Relaxed structures from a DFT study of SiH2CH3 adsorbed on Co/Si-terminated CoSi(100) precovered with 3.4 CH2CHCH2 per nm²

They can include metastable forms and reference structures, such as a clean host or a free molecule. Learned potentials proposed many of the starting structures, and made any amorphous part.

A slab (C13Co48H25Si49), relaxed in rev-vdW-DF2 with the first 48 atoms held:
135
Lattice="12.4992 0 0 -3.1248 9.3744 0 0 0 25" pbc="T T F"
Co 0 2.219 6
Co 6.25 2.219 6
Co 3.125 5.344 6
Co 9.374 5.344 6
Co 0 8.469 6
Co 6.25 8.469 6
Si 0.983 0 6.055
Si 7.232 0 6.055
Si 4.107 3.125 6.055
Si 10.357 3.125 6.055
Si 0.983 6.25 6.055
Si 7.232 6.25 6.055
Si 4.687 0.58 6.874
Si 10.937 0.58 6.874
Co 2.468 1.562 6.929
Co 8.718 1.562 6.929
Si 1.562 3.704 6.874
Si 7.812 3.704 6.874
Co -0.657 4.687 6.929
Co 5.593 4.687 6.929
Si -1.562 6.829 6.874
Si 4.687 6.829 6.874
Co 2.468 7.812 6.929
Co 8.718 7.812 6.929
Co 4.687 2.468 8.21
Co 10.937 2.468 8.21
Co 1.562 5.593 8.21
Co 7.812 5.593 8.21
Co -1.562 8.718 8.21
Co 4.687 8.718 8.21
Si 0.58 1.562 8.264
Si 6.829 1.562 8.264
Si 3.704 4.687 8.264
Si 9.954 4.687 8.264
Si 0.58 7.812 8.264
Si 6.829 7.812 8.264
Co 5.344 0 9.139
Co 11.594 0 9.139
Si 3.125 0.983 9.084
Si 9.374 0.983 9.084
Co 2.219 3.125 9.139
Co 8.469 3.125 9.139
Si 0 4.107 9.084
Si 6.25 4.107 9.084
Co -0.906 6.25 9.139
Co 5.344 6.25 9.139
Si 3.125 7.232 9.084
Si 9.374 7.232 9.084
Co 0.028 2.24 10.419
Co 6.271 2.242 10.406
Co 3.14 5.341 10.402
Co 9.39 5.361 10.424
Co 0.004 8.477 10.412
Co 6.274 8.477 10.415
Si 7.235 0.001 10.476
Si 4.108 3.125 10.495
Si 10.364 3.149 10.474
Si 0.974 6.234 10.488
Si 7.235 6.243 10.504
Si -2.144 9.371 10.5
Si 4.698 0.555 11.275
Si 10.966 0.569 11.292
Co 8.712 1.566 11.306
Si 1.596 3.67 11.319
Si -1.557 6.809 11.329
Si 4.688 6.809 11.315
Co 2.479 7.756 11.293
Co 2.485 1.524 11.375
Si 7.822 3.668 11.357
Co -0.652 4.67 11.389
Co 5.583 4.675 11.361
Co 8.713 7.788 11.397
Co 10.988 2.475 12.535
Co 4.74 2.436 12.559
Co 7.823 5.526 12.592
Co 1.597 5.561 12.564
Co -1.568 8.701 12.584
Co 4.732 8.719 12.556
Si 0.606 1.54 12.824
Si 6.864 1.567 12.849
Si 3.73 4.659 12.848
Si 0.574 7.802 12.823
Si 6.855 7.776 12.809
Si 9.964 4.652 12.874
Co 2.274 9.292 13.3
Si 9.478 0.895 13.383
Co 2.308 3.015 13.472
Co -0.869 6.188 13.487
Co 5.365 6.197 13.487
Si 3.115 7.173 13.511
Co 8.444 9.358 13.527
Si 3.291 0.821 13.591
Co 8.568 2.942 13.572
Si 0.151 3.987 13.599
Si 6.254 4.062 13.641
Si 9.46 7.098 13.63
H 5.767 6.265 15.028
C 2.784 3.494 15.428
C -1.015 5.411 15.442
C -0.319 6.628 15.44
C 11.025 0.326 15.518
C 3.032 0.972 15.503
C 2.211 2.218 15.471
C 7.618 2.729 15.47
C 6.299 3.434 15.468
C 8.81 3.457 15.547
C -0.339 4.084 15.456
Si 4.269 6.814 15.485
C 8.89 7.34 15.477
C 8.997 8.828 15.453
H 5.479 2.73 15.649
H 3.857 3.591 15.571
H 0.77 6.641 15.552
H 7.849 7.002 15.59
H -2.507 9.239 15.629
H 7.623 1.674 15.748
H 1.151 2.112 15.714
H -1.024 3.276 15.726
H 2.221 4.375 15.724
H 8.732 4.535 15.7
H 10.441 5.418 15.742
H 11.193 1.368 15.791
H -0.827 7.526 15.792
H 6.932 9.295 15.821
H 4.861 9.183 15.908
H 2.531 0.118 15.973
H 4.014 1.113 15.983
H 9.699 2.981 15.954
H 0.51 4.063 16.15
H 6.252 4.248 16.21
H 9.511 6.883 16.261
H 3.823 5.739 16.422
C 4.633 8.321 16.548
H 3.741 8.56 17.148
H 5.474 8.146 17.237

A slab (C13Co48H25Si49), relaxed in rev-vdW-DF2 with the first 48 atoms held:
135
Lattice="12.4992 0 0 -3.1248 9.3744 0 0 0 25" pbc="T T F"
Co 0 2.219 6
Co 6.25 2.219 6
Co 3.125 5.344 6
Co 9.374 5.344 6
Co 0 8.469 6
Co 6.25 8.469 6
Si 0.983 0 6.055
Si 7.232 0 6.055
Si 4.107 3.125 6.055
Si 10.357 3.125 6.055
Si 0.983 6.25 6.055
Si 7.232 6.25 6.055
Si 4.687 0.58 6.874
Si 10.937 0.58 6.874
Co 2.468 1.562 6.929
Co 8.718 1.562 6.929
Si 1.562 3.704 6.874
Si 7.812 3.704 6.874
Co -0.657 4.687 6.929
Co 5.593 4.687 6.929
Si -1.562 6.829 6.874
Si 4.687 6.829 6.874
Co 2.468 7.812 6.929
Co 8.718 7.812 6.929
Co 4.687 2.468 8.21
Co 10.937 2.468 8.21
Co 1.562 5.593 8.21
Co 7.812 5.593 8.21
Co -1.562 8.718 8.21
Co 4.687 8.718 8.21
Si 0.58 1.562 8.264
Si 6.829 1.562 8.264
Si 3.704 4.687 8.264
Si 9.954 4.687 8.264
Si 0.58 7.812 8.264
Si 6.829 7.812 8.264
Co 5.344 0 9.139
Co 11.594 0 9.139
Si 3.125 0.983 9.084
Si 9.374 0.983 9.084
Co 2.219 3.125 9.139
Co 8.469 3.125 9.139
Si 0 4.107 9.084
Si 6.25 4.107 9.084
Co -0.906 6.25 9.139
Co 5.344 6.25 9.139
Si 3.125 7.232 9.084
Si 9.374 7.232 9.084
Co 0.03 2.238 10.417
Co 6.267 2.237 10.41
Co 3.14 5.341 10.404
Co 9.392 5.361 10.42
Co 0.004 8.475 10.414
Co 6.274 8.478 10.418
Si 7.237 0.002 10.478
Si 4.107 3.124 10.493
Si 10.366 3.144 10.471
Si 0.975 6.232 10.488
Si 7.234 6.246 10.501
Si -2.145 9.369 10.501
Si 4.698 0.552 11.277
Si 10.964 0.57 11.297
Co 8.71 1.574 11.308
Si 1.6 3.667 11.322
Si 7.815 3.672 11.337
Si -1.554 6.806 11.329
Si 4.689 6.814 11.317
Co 2.48 7.756 11.298
Co 2.483 1.521 11.375
Co -0.647 4.664 11.387
Co 5.579 4.674 11.358
Co 8.712 7.788 11.399
Co 10.994 2.479 12.534
Co 4.733 2.434 12.562
Co 7.822 5.516 12.58
Co 1.591 5.559 12.569
Co -1.57 8.698 12.585
Co 4.73 8.731 12.564
Si 0.605 1.538 12.83
Si 6.859 1.572 12.848
Si 9.963 4.645 12.834
Si 3.724 4.661 12.846
Si 0.569 7.789 12.822
Si 6.853 7.782 12.809
Co 2.272 9.289 13.305
Si 9.469 0.926 13.393
Co 2.319 3.004 13.477
Co -0.885 6.176 13.492
Co 5.37 6.195 13.479
Si 3.111 7.166 13.515
Co 8.432 9.367 13.536
Si 3.287 0.81 13.587
Co 8.541 2.984 13.596
Si 0.159 3.975 13.6
Si 6.242 4.041 13.639
Si 9.445 7.091 13.615
H 5.776 6.312 15.018
C 2.839 3.455 15.437
C -1.087 5.341 15.43
C 9.016 8.775 15.449
C 11.072 0.299 15.546
C 3.056 0.94 15.504
C 2.243 2.19 15.484
C 6.404 3.602 15.512
C 7.897 3.68 15.489
C -0.347 4.049 15.452
C -0.434 6.582 15.47
Si 4.264 6.808 15.482
C 8.868 7.292 15.46
C 8.732 2.568 15.639
H 3.92 3.518 15.563
H 8.32 4.681 15.6
H 0.651 6.617 15.618
H 7.815 6.99 15.557
H -2.474 9.159 15.606
H 1.184 2.097 15.734
H 6.059 2.573 15.699
H -0.986 3.206 15.732
H 2.295 4.345 15.743
H 10.353 5.292 15.682
H 11.279 1.329 15.831
H -0.972 7.462 15.822
H 9.767 2.724 15.937
H 4.729 9.198 15.85
H 6.971 9.293 15.854
H 2.561 0.082 15.972
H 4.045 1.083 15.968
H 8.289 1.631 15.976
H 0.509 4.081 16.138
H 5.936 4.302 16.219
H 9.464 6.806 16.245
H 3.859 5.722 16.424
C 4.581 8.342 16.52
H 3.696 8.54 17.144
H 5.453 8.234 17.183

A slab (C13Co48H25Si49), relaxed in rev-vdW-DF2 with the first 48 atoms held:
135
Lattice="12.4992 0 0 -3.1248 9.3744 0 0 0 25" pbc="T T F"
Co 0 2.219 6
Co 6.25 2.219 6
Co 3.125 5.344 6
Co 9.374 5.344 6
Co 0 8.469 6
Co 6.25 8.469 6
Si 0.983 0 6.055
Si 7.232 0 6.055
Si 4.107 3.125 6.055
Si 10.357 3.125 6.055
Si 0.983 6.25 6.055
Si 7.232 6.25 6.055
Si 4.687 0.58 6.874
Si 10.937 0.58 6.874
Co 2.468 1.562 6.929
Co 8.718 1.562 6.929
Si 1.562 3.704 6.874
Si 7.812 3.704 6.874
Co -0.657 4.687 6.929
Co 5.593 4.687 6.929
Si -1.562 6.829 6.874
Si 4.687 6.829 6.874
Co 2.468 7.812 6.929
Co 8.718 7.812 6.929
Co 4.687 2.468 8.21
Co 10.937 2.468 8.21
Co 1.562 5.593 8.21
Co 7.812 5.593 8.21
Co -1.562 8.718 8.21
Co 4.687 8.718 8.21
Si 0.58 1.562 8.264
Si 6.829 1.562 8.264
Si 3.704 4.687 8.264
Si 9.954 4.687 8.264
Si 0.58 7.812 8.264
Si 6.829 7.812 8.264
Co 5.344 0 9.139
Co 11.594 0 9.139
Si 3.125 0.983 9.084
Si 9.374 0.983 9.084
Co 2.219 3.125 9.139
Co 8.469 3.125 9.139
Si 0 4.107 9.084
Si 6.25 4.107 9.084
Co -0.906 6.25 9.139
Co 5.344 6.25 9.139
Si 3.125 7.232 9.084
Si 9.374 7.232 9.084
Co -0.007 2.222 10.429
Co 6.273 2.241 10.417
Co 3.15 5.362 10.411
Co 9.39 5.355 10.429
Co 0.016 8.461 10.408
Co 6.26 8.477 10.418
Si 7.223 0.002 10.485
Si 4.118 3.129 10.486
Si 10.35 3.132 10.514
Si 7.235 6.244 10.506
Si 0.982 6.264 10.481
Si -2.137 9.346 10.486
Si 4.694 0.555 11.322
Si 10.95 0.582 11.275
Co 2.494 1.513 11.291
Co 8.724 1.564 11.322
Si 1.582 3.696 11.259
Co -0.656 4.661 11.349
Si 4.699 6.797 11.334
Co 2.46 7.801 11.349
Si 7.827 3.674 11.358
Co 5.606 4.675 11.359
Si -1.55 6.775 11.363
Co 8.716 7.794 11.357
Co 1.632 5.597 12.547
Co 4.71 2.458 12.561
Co 7.851 5.546 12.604
Co -1.539 8.661 12.579
Co 4.675 8.68 12.571
Co 11.007 2.422 12.729
Si 0.671 1.494 12.751
Si 6.82 1.564 12.845
Si 3.759 4.682 12.857
Si 9.975 4.664 12.892
Si 0.582 7.789 12.864
Si 6.859 7.752 12.852
Co 2.229 3.08 13.307
Si 9.357 0.808 13.359
Si 0.154 4.008 13.417
Co 8.477 9.331 13.429
Co 5.406 6.169 13.5
Co 2.254 9.284 13.478
Si 3.176 0.938 13.57
Co 8.554 2.945 13.559
Si 6.283 4.033 13.648
Co -0.791 6.055 13.56
Si 3.141 7.174 13.611
Si 9.403 7.199 13.644
Si 11.311 1.528 14.977
H 8.588 9.234 14.983
C 5.811 0.396 15.441
C 4.585 6.028 15.448
C 3.186 6.562 15.441
C 5.709 6.87 15.421
C 3.287 0.708 15.486
C 7.723 2.858 15.517
C 6.429 3.614 15.528
C 8.879 3.631 15.483
H 8.743 4.705 15.537
C -1.648 5.966 15.504
C -0.362 6.5 15.533
C 9.663 6.881 15.527
H 5.577 7.954 15.504
C 1.401 9.235 15.452
H 5.899 1.458 15.584
H 2.46 5.747 15.555
H -0.294 7.566 15.713
H 1.3 8.186 15.705
H 1.073 2.352 15.771
H 10.724 4.924 15.777
H 4.694 5.009 15.809
H 6.672 6.506 15.787
H 3.541 9.176 15.764
H 2.411 0.198 15.912
H 10.122 1.308 15.881
H 7.785 1.832 15.881
H 5.555 3.068 15.904
H 9.798 3.244 15.914
H 0.484 5.896 15.863
H 3.44 1.664 16.009
H -2.573 7.849 15.984
H 6.544 4.517 16.143
H 8.786 6.489 16.061
C 0.068 2.252 16.206
H 3.016 7.31 16.229
H -0.255 3.244 16.56
H 0.108 1.58 17.08

A slab (C12Co48H20Si48), relaxed in rev-vdW-DF2 with the first 48 atoms held:
128
Lattice="12.4992 0 0 -3.1248 9.3744 0 0 0 25" pbc="T T F"
Co 0 2.219 6
Co 6.25 2.219 6
Co 3.125 5.344 6
Co 9.374 5.344 6
Co 0 8.469 6
Co 6.25 8.469 6
Si 0.983 0 6.055
Si 7.232 0 6.055
Si 4.107 3.125 6.055
Si 10.357 3.125 6.055
Si 0.983 6.25 6.055
Si 7.232 6.25 6.055
Si 4.687 0.58 6.874
Si 10.937 0.58 6.874
Co 2.468 1.562 6.929
Co 8.718 1.562 6.929
Si 1.562 3.704 6.874
Si 7.812 3.704 6.874
Co -0.657 4.687 6.929
Co 5.593 4.687 6.929
Si -1.562 6.829 6.874
Si 4.687 6.829 6.874
Co 2.468 7.812 6.929
Co 8.718 7.812 6.929
Co 4.687 2.468 8.21
Co 10.937 2.468 8.21
Co 1.562 5.593 8.21
Co 7.812 5.593 8.21
Co -1.562 8.718 8.21
Co 4.687 8.718 8.21
Si 0.58 1.562 8.264
Si 6.829 1.562 8.264
Si 3.704 4.687 8.264
Si 9.954 4.687 8.264
Si 0.58 7.812 8.264
Si 6.829 7.812 8.264
Co 5.344 0 9.139
Co 11.594 0 9.139
Si 3.125 0.983 9.084
Si 9.374 0.983 9.084
Co 2.219 3.125 9.139
Co 8.469 3.125 9.139
Si 0 4.107 9.084
Si 6.25 4.107 9.084
Co -0.906 6.25 9.139
Co 5.344 6.25 9.139
Si 3.125 7.232 9.084
Si 9.374 7.232 9.084
Co 0.032 2.238 10.418
Co 6.266 2.223 10.408
Co 3.133 5.338 10.414
Co 9.396 5.362 10.417
Co 0.004 8.48 10.419
Co 6.27 8.476 10.425
Si 7.236 0 10.487
Si 4.104 3.113 10.49
Si 10.367 3.144 10.469
Si 0.971 6.238 10.493
Si 7.239 6.247 10.497
Si -2.144 9.371 10.506
Si 4.699 0.54 11.29
Si 10.965 0.571 11.299
Co 8.708 1.572 11.31
Si 1.595 3.675 11.324
Si 7.818 3.675 11.324
Co 5.595 4.645 11.318
Si -1.553 6.813 11.334
Si 4.694 6.828 11.279
Co 2.486 7.763 11.291
Co 2.483 1.526 11.384
Co -0.653 4.665 11.389
Co 8.716 7.796 11.398
Co 10.99 2.481 12.533
Co 4.734 2.423 12.563
Co 7.827 5.529 12.57
Co 1.58 5.575 12.581
Co -1.563 8.707 12.598
Co 4.755 8.765 12.605
Si 0.605 1.538 12.835
Si 6.847 1.58 12.84
Si 9.958 4.649 12.834
Si 3.721 4.661 12.815
Si 0.58 7.791 12.847
Si 6.869 7.784 12.826
Co 5.323 6.227 13.34
Co 2.287 9.266 13.344
Si 9.475 0.954 13.399
Si 3.224 7.156 13.433
Co 2.313 3.031 13.48
Co -0.89 6.181 13.494
Co 11.547 0.004 13.555
Si 3.287 0.825 13.604
Co 8.505 3.001 13.592
Si 0.148 3.977 13.601
Si 6.262 4.074 13.581
Si 9.448 7.1 13.623
C 2.817 3.546 15.434
C -0.422 4.023 15.438
C -1.115 5.343 15.425
C 3.07 1.015 15.522
C 2.254 2.264 15.49
C 7.876 3.661 15.489
C 6.388 3.851 15.493
C -0.432 6.568 15.479
H 7.795 6.949 15.543
C 8.842 7.278 15.463
C 8.953 8.764 15.468
C 10.985 0.262 15.556
C 8.499 2.408 15.602
H 11.382 3.202 15.646
H 3.894 3.65 15.56
H 0.652 6.577 15.632
H 1.195 2.153 15.735
H 2.242 4.425 15.727
H 8.469 4.556 15.694
H 10.326 5.324 15.675
H -2.549 9.171 15.655
H 7.887 1.526 15.819
H 5.862 2.941 15.821
H -0.951 7.459 15.833
H 6.883 9.228 15.835
H 11.17 1.288 15.873
H 2.573 0.168 16.009
H 4.064 1.16 15.975
H 9.512 2.374 16.001
H 6.06 4.713 16.094
H 0.399 3.992 16.167
H 9.439 6.807 16.256
